First-principles data

zinc-blende InP in F-43m, S on P's site next to a vacancy of In, in its lowest form at each charge
functional: r2SCAN
remark: the spin is unsure
lowest principal value of the elastic dipole (positive if it expands the crystal) (charge 0): -7.9 eV
middle principal value of the elastic dipole (positive if it expands the crystal) (charge 0): -7.9 eV
highest principal value of the elastic dipole (positive if it expands the crystal) (charge 0): -1.0 eV

argutite (GeO2), Ta-on-Ge substitution, energetically preferred configuration in each charge state
functional: HSE06
remark: the supercell may bias an open shell's anisotropy; not checked against measurements
lowest principal value of the elastic dipole (positive if it expands the crystal) (charge 0): 7.0 eV
middle principal value of the elastic dipole (positive if it expands the crystal) (charge 0): 14.6 eV
highest principal value of the elastic dipole (positive if it expands the crystal) (charge 0): 22.1 eV

periclase (MgO), complex of a Li-on-Mg substitution and a Na-on-Mg substitution, energetically preferred configuration in each charge state
functional: HSEsol
remark: the supercell may bias an open shell's anisotropy; not checked against measurements
lowest principal value of the elastic dipole (positive if it expands the crystal) (charge -1, Fermi level at the valence band top): 3.5 eV
middle principal value of the elastic dipole (positive if it expands the crystal) (charge -1, Fermi level at the valence band top): 6.3 eV
highest principal value of the elastic dipole (positive if it expands the crystal) (charge -1, Fermi level at the valence band top): 8.7 eV

monoclinic HfO2, complex of a Sc-on-Hf substitution and interstitial Li, energetically preferred configuration in each charge state
functional: DD-r²SCAN
remark: the supercell may bias an open shell's anisotropy; not checked against measurements
lowest principal value of the elastic dipole (positive if it expands the crystal) (charge +1, Fermi level at the valence band top): -3.8 eV
middle principal value of the elastic dipole (positive if it expands the crystal) (charge +1, Fermi level at the valence band top): 0.7 eV
highest principal value of the elastic dipole (positive if it expands the crystal) (charge +1, Fermi level at the valence band top): 9.1 eV

C-type Y2O3, complex of an Al-on-Y substitution and an O interstitial, energetically preferred configuration in each charge state
functional: r2SCAN
remark: not checked against measurements
lowest principal value of the elastic dipole (positive if it expands the crystal) (charge 0): -9.2 eV
middle principal value of the elastic dipole (positive if it expands the crystal) (charge 0): -7.6 eV
highest principal value of the elastic dipole (positive if it expands the crystal) (charge 0): -3.6 eV

beta-Si3N4, complex of a Si-on-N antisite defect and a Si-on-N antisite defect, energetically preferred configuration in each charge state
functional: r2SCAN
remark: not checked against measurements
lowest principal value of the elastic dipole (positive if it expands the crystal) (charge 0): 23.6 eV
middle principal value of the elastic dipole (positive if it expands the crystal) (charge 0): 63.6 eV
highest principal value of the elastic dipole (positive if it expands the crystal) (charge 0): 63.6 eV

zircon-type ZrSiO4, complex of a Cl-on-O substitution and an O monovacancy, at the lowest point of the migration energy curve
functional: PBEsol
remark: not checked against measurements
lowest principal value of the elastic dipole (positive if it expands the crystal) (charge +1, Fermi level at the valence band top): -2.9 eV
middle principal value of the elastic dipole (positive if it expands the crystal) (charge +1, Fermi level at the valence band top): 4.2 eV
highest principal value of the elastic dipole (positive if it expands the crystal) (charge +1, Fermi level at the valence band top): 19.5 eV

4H-SiC, complex of an As-on-Si substitution and interstitial N, energetically preferred configuration in each charge state
functional: DD-r²SCAN
remark: the pair may not be bound; not checked against measurements
lowest principal value of the elastic dipole (positive if it expands the crystal) (charge +2, Fermi level at the valence band top): 9.1 eV
middle principal value of the elastic dipole (positive if it expands the crystal) (charge +2, Fermi level at the valence band top): 14.2 eV
highest principal value of the elastic dipole (positive if it expands the crystal) (charge +2, Fermi level at the valence band top): 32.7 eV

theta-Al2O3, interstitial Sn, at the lowest point of the migration energy curve
functional: HSE06
remark: a rival form or path lies close; not checked against measurements
lowest principal value of the elastic dipole (positive if it expands the crystal) (charge 0): 17.5 eV
middle principal value of the elastic dipole (positive if it expands the crystal) (charge 0): 33.0 eV
highest principal value of the elastic dipole (positive if it expands the crystal) (charge 0): 56.3 eV

alpha-quartz SiO2 in P3221, Al on Si's site next to interstitial K, in its lowest form at each charge
functional: HSE06
remark: the supercell may bias an open shell's anisotropy; depends on the cell's size; not checked against measurements
lowest principal value of the elastic dipole (positive if it expands the crystal) (charge +1, Fermi level at the valence band top): 0.2 eV
middle principal value of the elastic dipole (positive if it expands the crystal) (charge +1, Fermi level at the valence band top): 8.3 eV
highest principal value of the elastic dipole (positive if it expands the crystal) (charge +1, Fermi level at the valence band top): 15.7 eV

cubic Sc2O3 in Ia-3, F on O's site next to a vacancy of O, in the lowest form on its migration path
functional: r2SCAN
remark: a rival form or path lies close; not checked against measurements
lowest principal value of the elastic dipole (positive if it expands the crystal) (charge +1, Fermi level at the valence band top): -0.7 eV
middle principal value of the elastic dipole (positive if it expands the crystal) (charge +1, Fermi level at the valence band top): 1.4 eV
highest principal value of the elastic dipole (positive if it expands the crystal) (charge +1, Fermi level at the valence band top): 2.2 eV

cubic BAs in F-43m, complex of a Ge-on-B substitution and a B monovacancy, at the lowest point of the migration energy curve
functional: HSE06
remark: not checked against measurements
lowest principal value of the elastic dipole (positive if it expands the crystal) (charge -2, Fermi level at the valence band top): 10.1 eV
middle principal value of the elastic dipole (positive if it expands the crystal) (charge -2, Fermi level at the valence band top): 12.7 eV
highest principal value of the elastic dipole (positive if it expands the crystal) (charge -2, Fermi level at the valence band top): 13.6 eV

cuprite (Cu2O), complex of a Cl-on-O substitution and a Cl-on-O substitution, energetically preferred configuration in each charge state
functional: r2SCAN
remark: the supercell may bias an open shell's anisotropy; not checked against measurements
lowest principal value of the elastic dipole (positive if it expands the crystal) (charge +1, Fermi level at the valence band top): 2.9 eV
middle principal value of the elastic dipole (positive if it expands the crystal) (charge +1, Fermi level at the valence band top): 5.7 eV
highest principal value of the elastic dipole (positive if it expands the crystal) (charge +1, Fermi level at the valence band top): 10.1 eV

diamond-cubic Ge, Nb on a lattice site, energetically preferred configuration in each charge state
functional: HSE06
lowest principal value of the elastic dipole (positive if it expands the crystal) (charge 0): 3.5 eV
middle principal value of the elastic dipole (positive if it expands the crystal) (charge 0): 3.5 eV
highest principal value of the elastic dipole (positive if it expands the crystal) (charge 0): 5.9 eV

cubic ZnTe, complex of an Al-on-Zn substitution and interstitial H, energetically preferred configuration in each charge state
functional: HSE06
remark: the pair may not be bound; not checked against measurements
lowest principal value of the elastic dipole (positive if it expands the crystal) (charge +2, Fermi level at the valence band top): 7.4 eV
middle principal value of the elastic dipole (positive if it expands the crystal) (charge +2, Fermi level at the valence band top): 7.6 eV
highest principal value of the elastic dipole (positive if it expands the crystal) (charge +2, Fermi level at the valence band top): 9.8 eV

monoclinic ZrO2, complex of a N-on-O substitution and a Ta-on-Zr substitution, energetically preferred configuration in each charge state
functional: r2SCAN
remark: not checked against measurements
lowest principal value of the elastic dipole (positive if it expands the crystal) (charge 0): -6.1 eV
middle principal value of the elastic dipole (positive if it expands the crystal) (charge 0): -3.4 eV
highest principal value of the elastic dipole (positive if it expands the crystal) (charge 0): -1.9 eV

C in Fd-3m, Mo on C's site, in its lowest form at each charge
functional: HSE06
lowest principal value of the elastic dipole (positive if it expands the crystal) (charge -1, Fermi level at the valence band top): 39.5 eV
middle principal value of the elastic dipole (positive if it expands the crystal) (charge -1, Fermi level at the valence band top): 39.5 eV
highest principal value of the elastic dipole (positive if it expands the crystal) (charge -1, Fermi level at the valence band top): 46.5 eV

zinc-blende GaAs in F-43m, Cu on Ga's site next to interstitial Li, in its lowest form at each charge
functional: DD-r²SCAN
lowest principal value of the elastic dipole (positive if it expands the crystal) (charge 0): -3.6 eV
middle principal value of the elastic dipole (positive if it expands the crystal) (charge 0): 2.7 eV
highest principal value of the elastic dipole (positive if it expands the crystal) (charge 0): 2.8 eV

zircon-type HfSiO4, complex of an Y-on-Hf substitution and an Y-on-Hf substitution, energetically preferred configuration in each charge state
functional: HSE06
remark: the pair may not be bound; not checked against measurements
lowest principal value of the elastic dipole (positive if it expands the crystal) (charge -2, Fermi level at the valence band top): 26.1 eV
middle principal value of the elastic dipole (positive if it expands the crystal) (charge -2, Fermi level at the valence band top): 26.5 eV
highest principal value of the elastic dipole (positive if it expands the crystal) (charge -2, Fermi level at the valence band top): 29.3 eV

w-AlN, complex of a Ge-on-Al substitution and a Ge-on-Al substitution, energetically preferred configuration in each charge state
functional: DD-r²SCAN
remark: not checked against measurements
lowest principal value of the elastic dipole (positive if it expands the crystal) (charge 0): 6.1 eV
middle principal value of the elastic dipole (positive if it expands the crystal) (charge 0): 7.5 eV
highest principal value of the elastic dipole (positive if it expands the crystal) (charge 0): 20.3 eV

β-Ga2O3 in C2/m, complex of a C-on-O substitution and a Ga interstitial, energetically preferred configuration in each charge state
functional: DD-r²SCAN
remark: not checked against measurements
lowest principal value of the elastic dipole (positive if it expands the crystal) (charge +3, Fermi level at the valence band top): 17.4 eV
middle principal value of the elastic dipole (positive if it expands the crystal) (charge +3, Fermi level at the valence band top): 26.0 eV
highest principal value of the elastic dipole (positive if it expands the crystal) (charge +3, Fermi level at the valence band top): 30.1 eV

wurtzite GaN in P63mc, complex of a Be-on-Ga substitution and a Fe-on-Ga substitution, energetically preferred configuration in each charge state
functional: DD-r²SCAN
remark: not checked against measurements
lowest principal value of the elastic dipole (positive if it expands the crystal) (charge +1, Fermi level at the valence band top): -8.8 eV
middle principal value of the elastic dipole (positive if it expands the crystal) (charge +1, Fermi level at the valence band top): -4.1 eV
highest principal value of the elastic dipole (positive if it expands the crystal) (charge +1, Fermi level at the valence band top): -1.2 eV

c-BN, complex of a Be-on-B substitution and a C-on-B substitution, energetically preferred configuration in each charge state
functional: DD-r²SCAN
remark: not checked against measurements
lowest principal value of the elastic dipole (positive if it expands the crystal) (charge 0): 1.8 eV
middle principal value of the elastic dipole (positive if it expands the crystal) (charge 0): 2.6 eV
highest principal value of the elastic dipole (positive if it expands the crystal) (charge 0): 3.6 eV

wurtzite BeO, complex of a B-on-Be substitution and a B-on-Be substitution, energetically preferred configuration in each charge state
functional: DD-r²SCAN
remark: not checked against measurements
lowest principal value of the elastic dipole (positive if it expands the crystal) (charge -1, Fermi level at the valence band top): -0.9 eV
middle principal value of the elastic dipole (positive if it expands the crystal) (charge -1, Fermi level at the valence band top): 11.1 eV
highest principal value of the elastic dipole (positive if it expands the crystal) (charge -1, Fermi level at the valence band top): 26.2 eV